Computed values

[WC] orthorhombic ZrPt4Hg2Au2 (space group #44) (remark: doubtful: it includes the strain energy of another functional's geometry): excess enthalpy over a mechanical mixture of I4/mmm ZrPt4Au4 and I4/mmm ZrPt4Hg4 = -11.35 meV atom⁻¹